First-principles data

Nb2MoNi [Fm-3m] was studied in r2SCAN, where its near-Fermi-level density of states (DOS, window half-width ≈ 0.2 eV) equals 1.159 states/eV per atom and its mean magnitude of the group velocity on the Fermi surface equals 3.311 10⁵ m/s.
HfZr2Mg3 [I4/mmm] (-3% biaxial strain in the (110) plane, other dimensions held) was studied in r2SCAN, where its near-Fermi-level density of states (DOS, window half-width ≈ 0.4 eV) equals 0.609 states/eV per atom, its E_strain equals 20.81 meV atom⁻¹ and its average of the two in-plane principal stresses (tension taken as positive) equals -5.489 GPa.
TaWMo4CuIr [Pmm2, orthorhombic] was studied in HSE06, where its formation energy per atom equals 0.0 eV atom⁻¹.
Within MS2, AlN (+4.5% shear, axes [1-100] and [11-20]) (remark: doubtful: the result may have an error that comes from the set-up or the analysis) is found to have a mh* (harmonic average over directions) of 0.713 m_0.
Within HISS, Gd3Co2Zn [P4/mmm, tetragonal] (lattice fixed to that of Lu3Co2Zn) is found to have a computed bandgap energy of 0.0 eV.
Within HLE17, 1T-NbS2 (at 1.5 gigapascals) is found to have a computed bandgap energy of 0.0 eV. Experimentally, NbS2 (phase not stated) at ambient pressure has a band gap of 0 eV (a metal, no gap).
Within PBEsol, Rb2BaZn2S4 [P1, triclinic] is found to have a computed bandgap energy of 1.9 eV.
Ga5BP4Sb2 [Pmm2] was studied in PET-OMat-S (machine-learned potential), where its lowest optical phonon frequency at Γ (imaginary shown as negative) equals 48.32 cm^-1.
Ga3SiCP2N [Pm] was studied in HSE06, where its computed bandgap energy equals 1.3 eV.
CaCdMn8As4 [P2/m, monoclinic] was studied in HSE06, where its net spin moment equals 2.4 μ_B/atom.
Within AM05, Hf2PtNiSi4 [Pm] (+0.75% biaxial strain in the (001) plane) is found to have a near-Fermi-level density of states (DOS, window half-width ≈ 0.2 eV) of 0.298 states/eV per atom, an E_strain of 1.218 meV atom⁻¹ and an average of the two in-plane principal stresses (tension taken as positive) of 1.804 GPa.
Within BEEF-vdW, La3Rh4Ge4 [Immm, orthorhombic] is found to have an atomic volume of 21 Å3/atom.